Calculated properties

Crystal & System & Functional & Remark & Result \\
\hline
Al solute atom at the [001] symmetric tilt Σ5 (210) grain boundary in face-centred cubic Rh & one solute per 0.81 nm² of boundary area & PBEsol & only its sign in r2SCAN was checked against measurements & Rice-Wang ΔW$_{sep}$ per solute, most favorable free-surface site on either side of the fracture (< 0 embrittling) -0.20 eV \\
interstitial H at the (211) twin boundary in θ-CuAl2 & one solute per 0.74 nm² of boundary area & RPBE & not checked against measurements & Rice-Wang strengthening energy per solute atom (positive = strengthening, negative = embrittling), solute left at its as-cleaved site -0.30 eV \\